Calculated properties

Crystal, System, Functional, Remark, Result
amorphous indium zinc oxide with an atomic In:Zn ratio of 2:1, "48 In atoms, defect-free quenched configuration #8", LAK on r2SCAN geometries, "such values missed their lab check, which had only other elements; a learned potential made the glass", mean size of the quadrupole coupling C_Q of ¹¹⁵In (over all) 195 MHz; mean size of the quadrupole coupling C_Q of ¹¹⁵In (over the 3 bonded to 4 O) 262 MHz; mean size of the quadrupole coupling C_Q of ¹¹⁵In (over the 22 bonded to 5 O) 209 MHz; mean size of the quadrupole coupling C_Q of ¹¹⁵In (over the 23 bonded to 6 O) 172 MHz
reaction AlH(N(CH3)2)* → AlH* + N(CH3)2* on Al/Cu-terminated θ-CuAl2(101), -, harmonic transition-state theory on optB88-vdW//rev-vdW-DF2, the same calculation in rev-vdW-DF2 missed its lab check on barriers, "log10 of the forward rate constant in s⁻¹ (200 °C) 3.1; log10 of the forward rate constant in s⁻¹ (300 °C) 4.9; log10 of the forward rate constant in s⁻¹ (400 °C) 6.1; log10 of the backward rate constant in s⁻¹ (300 °C, per site at unit coverages) 6.7"
bulk CdTe (F-43m) in which 1.56% of the tellurium sites are occupied by antimony (impurity density 2.3×10²⁰ cm⁻³), "ordered neutral dopants, r2SCAN+rVV10 lattice parameters of the pristine host, spin-orbit coupling neglected", LAK on r2SCAN geometries, not checked against measurements; its carriers are neither clearly free nor bound; the valence band edge is ill-defined, mean energy of the Sb p level in the valence band (above the valence band edge) -0.15 eV; bottom of the Sb p level in the valence band (above the valence band edge) -0.21 eV; top of the Sb p level in the valence band (above the valence band edge) -0.07 eV; filling of the Sb p level in the valence band 100 %; share on Sb of the Sb p level in the valence band 29 %
gaseous SiMe3(tBu), name: (tert-butyl)trimethylsilane, binary-encounter-Bethe (BEB) theory on G0W0 levels//ωB97X-D3(BJ), this method missed its lab check, peak total electron-impact ionization cross section 25.3 Å²